1. adsorbate-free cubic-phase TaN(100) with structural distortion, surface Ta atom (bonded to 5 N, and to N of the adsorbate; 0.5 Å below the adsorbate-free surface's top heavy atom) beside intact adsorbed pyridine, coverage 0.65 per nm²: RPBE ΔSCF on r2SCAN+rVV10 geometries (remark: its lab check passed, but had no case like this; the thin slab distorts; the surface is metastable, as it has a lower form; the slab is probably too thin, so it may be 0.4 eV off; its calibration, in a metal, may not carry over) Ta 4f7/2 BE (vs. EF, one-point calibration to experiment) 23.86 eV